copper(II) metavanadate (P-1), uniaxial [001] strain of -2% by HISS -> magnetic moment 0.11 μB per atom
Au2GeSe3 (Cc) by r²SCAN+D3(BJ) -> computed band gap 0.95 eV
MoAl (C2/m) by PBEsol+SOC -> density of states within about 0.4 eV of the Fermi level 0.604 states/eV per atom
FeMn3Pt4 (I4/mmm) by r²SCAN-L (remark: not the ground state) -> density of states within about 0.2 eV of the Fermi level 0.574 states/eV per atom, spin polarisation near the Fermi level -16.17 %, largest spin moment on one atom 3.812 μB
GaSeBr7 (Pc), uniaxial [100] strain of +1% by r²SCAN+D3(BJ) -> electron effective mass 1.82 electron masses
Bi2Ge2O7 (C2/m) by DFT-r2SCAN -> lattice constant a 7.331 Å, lattice constant b 9.091 Å, lattice constant c 4.946 Å, density 6.895 g/cm³, mean distance to the nearest neighbour 1.854 Å, β of the conventional cell 99.40 °
Al2CuAg2 (I4/mmm), same cell size and shape as Ag2CuIn2 by DFT (LDA) -> density of states within about 0.2 eV of the Fermi level 0.374 states/eV per atom
RuGa2 (P4/mmm) by MACE-MPA-0 (machine-learned potential) (remark: without LO-TO splitting) -> highest zone-center phonon 224 cm⁻¹
ZnB2SiO6 (R-3), same cell size and shape as NiB2SiO6 by GAM -> computed band gap 5.19 eV
Mn2Mo3Pt2Ni3 (P4/mmm), on the lattice of Mn2Fe3Pt2Ni3 by DFT-PBEsol -> magnetic moment 0.66 μB per atom
ReTa4Te10 (Cm), (001)-plane biaxial strain: -1% by optPBE-vdW -> density of states within about 0.4 eV of the Fermi level 0.525 states/eV per atom
VNiAs (Pnma), +1% uniaxial strain along [100] by DFT-HSE06 -> volume 12.8 Å³ per atom